Task: estimate the B2GP-PLYP-D3(BJ)//ωB97X-D3(BJ) result for the gas-phase ion-pair formation e⁻ + PtCpMe3 → PtMe3⁺ + Cp⁻ + e⁻ (remark: not checked against measurements).
Answer: thermochemical threshold energy at 0 K 8.05 eV

Q: What does optB88-vdW//rev-vdW-DF2 give for the reaction CoCp2(g) → Co(s) + 5/3 C6H6(g) (remark: this method missed its lab check, putting depositions too far uphill)?
A: The electronic reaction energy is -1.88 eV, the reaction free energy with each gas at 1 bar (200 °C) is -2.15 eV, the reaction free energy with each gas at 1 bar (300 °C) is -2.21 eV and the reaction free energy with each gas at 1 bar (400 °C) is -2.27 eV.

Q: What does transition-state theory with Eckart tunneling on ωB97M-V//ωB97X-D3(BJ) give for the gas-phase exchange reaction between SiH$_2$I$_2$ and Si(CH$_3$)$_3$N(CH$_3$)$_2$ to form SiHI$_2$N(CH$_3$)$_2$ + SiH(CH$_3$)$_3$ (remark: not checked against measurements)?
A: The log10 of the rate constant in cm³ molecule⁻¹ s⁻¹ (100 °C, high-pressure limit) is -30.3, the log10 of the rate constant in cm³ molecule⁻¹ s⁻¹ (200 °C, high-pressure limit) is -27.5, the log10 of the rate constant in cm³ molecule⁻¹ s⁻¹ (300 °C, high-pressure limit) is -25.6 and the log10 of the rate constant in cm³ molecule⁻¹ s⁻¹ (400 °C, high-pressure limit) is -24.3.

Task: estimate the DFT-r2SCAN result for Rh at the Σ19 (116)[1$\bar{1}$0] STGB in bcc Mo (one impurity atom per 0.61 nm²) (remark: this method missed its lab check).
Answer: segregation energy from a substitutional site in bulk Mo (negative if bound) (most stable site) -1.62 eV

Q: What does PBEsol on HSE06 geometries give for a defect pair of a F dopant on an O site and a Si dopant on a Hf site in polar orthorhombic HfO$_2$ (space group #29) (charge 0, spin 1/2, on the O site with 3 Hf at a mean 2.10 Å, about C1 symmetry, nucleus: O with 3 Hf at 2.06 to 2.11 Å, 3.0 Å from the atom with the most spin) (remark: this charge is never the stable one; the electron may be partly the host's own)?
A: The isotropic ¹⁷O hyperfine coupling a is -26.8 MHz, the axial ¹⁷O hyperfine coupling b (A∥ = a + 2b) is -3.30 MHz, the quadrupole coupling eQVzz/h of ¹⁷O is 1.25 MHz and the net spin on the atom (in its Voronoi cell) is 0.047 electrons.

Task: estimate the r2SCAN on HSE06 geometries result for a defect pair of a P dopant on a Si site and H in an interstitial position in hafnon (HfSiO$_4$) (charge -1, spin 1/2, about C1 symmetry, nucleus: O with 1 P at 1.78 Å and 2 Hf at 2.09 to 2.23 Å, 1.78 Å from the atom with the most spin) (remark: this charge is never the stable one).
Answer: quadrupole coupling eQVzz/h of ¹⁷O -5.02 MHz and net spin on the atom (in its Voronoi cell) 0.091 electrons

Task: estimate the LAK on r2SCAN geometries result for a Zn atom (bonded to 4 O; 2.44 Å from the defect) at interstitial H (charge -1; as a hydroxyl; nearest metals Zn at 2.3 Å, Zn at 2.4 Å, Zn at 2.7 Å, In at 2.7 Å and In at 3.0 Å) in amorphous In-Zn oxide (In:Zn = 2:1) (remark: such values missed their lab check; a learned potential made the glass; it may ionize in a larger cell; metals trap two of the electrons, and in HSE06 such forms are almost never as stable as charge +1).
Answer: quadrupole coupling C_Q of ⁶⁷Zn 36.1 MHz

Q: What does ωB97M-V/SMD//B3LYP-D4 with no outer waters give for aqueous [MnBr(H2O)5]⁺ (octahedral, sextet)?
A: The Wiberg bond order from Mn to Br is 0.31, the lowest Wiberg bond order from Mn to water is 0.13 and the highest Wiberg bond order from Mn to water is 0.14.

Q: What does PBEsol ΔSCF on r2SCAN+rVV10 geometries give for a V atom (in ClOV; bonded to O and Cl, and to 2 O of the surface) of the adsorbed product of the step O-H* + O-VOCl2* → (O)2VOCl* + HCl (earlier: VOCl3 binds at O-H and loses Cl as HCl) on a-SiO$_2$ with OH coverage of 4.1 nm⁻² (adsorbed at an areal density of 0.69/nm²) (remark: not checked against measurements; one small patch, and a learned potential made the glass; the surface is metastable, as it has a lower form; the product may have lower forms; less sure, as electrons probably drifted into a level that the hole pulls down; less sure for a transition metal in a compound)?
A: The core-level V 2p3/2 binding-energy shift (relative to V bonded to O and 3 Cl in gaseous VOCl3) is -0.57 eV.

Q: What does optB88-vdW on rev-vdW-DF2 geometries give for an ordered monolayer of the thiol C7H8S (R-SH → RS* + ½ H2, R = benzyl) on pristine RuAl(110) (3.19 molecules/nm², 2 per cell) (remark: this kind of calculation missed its lab check; r2SCAN+rVV10's magnetism here may be an artefact; such changes were mostly too negative; noisy by about 0.05 eV; a ring has leant over, and binds through its carbons)?
A: The change in work function on coating is -1.33 eV.

Task: estimate the rev-vdW-DF2 result for the reaction Pt(CH2CHCH2)2* → Pt(CH2CHCH2)* + CH2CHCH2* on Si-terminated PtSi(011) (axes b < a < c) precovered with 15.8 Si per nm² (slab cell with a surface area of 1.58 nm²) (remark: this method missed its lab check on clean surfaces' barriers; the barrier may be far too high, as the path may not begin at the reactant's lowest pose; the surface itself rearranges; the search may have missed a lower arrangement of the layer; it binds differently on the clean surface).
Answer: energy of the transition state less that on the clean surface, both relative to the gas 1.05 eV

Q: What does ωB97M-V/SMD//B3LYP-D4 give for the third intermediate in the aqueous cleavage of the Si-O bond of Si(OH)F2-OH by water (3 further explicit waters, in pure water, associative path; at this point: adduct)?
A: The Si-O Wiberg bond order (bond to the leaving group) is 0.43, the intrinsic atomic orbital charge on the central Si is 1.98 e and the intrinsic atomic orbital charge on the leaving O is -0.72 e.

Q: What does DFT-r2SCAN give for S bound to the Co vacancy in CoSi (space group #198) (remark: not checked against measurements; the small cell strains the interstitial, raising its energy)?
A: The log10 of the vacancies per host atom needed to trap half of the S (100 °C) is -43.9, the log10 of the vacancies per host atom needed to trap half of the S (400 °C) is -24.6 and the log10 of the vacancies per host atom needed to trap half of the S (800 °C) is -15.7.

Q: What does optB88-vdW//rev-vdW-DF2 give for the surface reaction CH$_3$CH(CH$_2$)CH$_3$* → CH$_3$C(CH$_2$)CH$_3$* + H* over η2-CuAl(001) (Al/Cu termination, b < c < a setting) (remark: the same calculation in rev-vdW-DF2 missed its lab check; the barrier may be too low, as DFT didn't follow the whole path)?
A: The activation barrier from the adsorbed reactant is 0.97 eV.

Q: What does r2SCAN on HSE06 geometries give for La on Al's site next to La on Al's site in alpha-Al2O3 (space group R-3c) (charge +1, spin 1/2, about C1 symmetry, nucleus: Al with 6 O at 1.81 to 1.97 Å, 1.97 Å from the atom with the most spin) (remark: the isotropic part lacks core polarization)?
A: The isotropic ²⁷Al hyperfine coupling a is -8.63 MHz and the axial ²⁷Al hyperfine coupling b (A∥ = a + 2b) is 1.79 MHz.

Q: What does HSE06 ΔSCF on r2SCAN geometries give for a defect pair of a C dopant on an O site and a La dopant on a Zr site in monoclinic ZrO$_2$ (space group #14) (charge +3, on the O site with 3 Zr at 2.05 to 2.16 Å, atom: Zr with 6 O at 2.09 to 2.22 Å and 1 C at 2.47 Å, 2.3 Å from the defect) (remark: such values missed their lab check, which had only other elements)?
A: The core-level Zr 3d binding-energy shift (relative to the perfect crystal) is 0.55 eV.